DFT results

Task: estimate the DFT (PBEsol) result for the Cu₂Hf₃Rh(1 1 0) surface (P4/mmm, no. 123) (slab thickness = 9.2 Å).
Answer: surface formation energy 1.84 J/m2

Q: What does r2SCAN meta-GGA give for Cd₃Mg₂S₃Se₂ (Imm2, no. 44)?
A: The a-axis lattice constant is 4.177 Å, the length of lattice vector b is 4.185 Å and the lattice constant c is 29.28 Å.

Task: estimate the HSE06 hybrid DFT result for a neutral Al vacancy (next to 10 Al and 2 Cr) in CrAl8 (I4/mmm) (27-atom cell) (remark: doubtful).
Answer: spin polarization near the Fermi level 9.44 % and total magnetization of the cell 10.28 μB

Task: estimate the DFT (PBEsol) result for the AlAu₂Zr(101̄0) surface (P6₃/mmc, no. 194) (slab thickness = 7.6 Å).
Answer: E_vac − E_F 4.29 eV

Q: What does DFT (PBEsol) give for ordered In₀.₅Ga₀.₅Sb (Pmn2₁, no. 31)?
A: The heat of formation is -0.09 eV atom⁻¹.

Q: What does rev-vdW-DF2 give for the Ge₂Hf₂NbTa(0 0 1) surface (Immm, no. 71) (slab thickness = 14.7 Å)?
A: The E_vac − E_F is 3.52 eV.

Q: What does r2SCAN meta-GGA give for the Co₂Ge(1 0 0) surface (Pnma, no. 62) (slab thickness = 4.9 Å)?
A: The density of electronic states g(E) within roughly 0.2 eV on either side of the Fermi level is 0.514 states/eV per atom and the maximum spin magnetic moment on a single atom is 2.055 μB.

Task: estimate the vdW-DF result for the Al₂IrLa(112̄0) surface (R3m, no. 160) (slab thickness = 10.9 Å).
Answer: E_vac − E_F 3.40 eV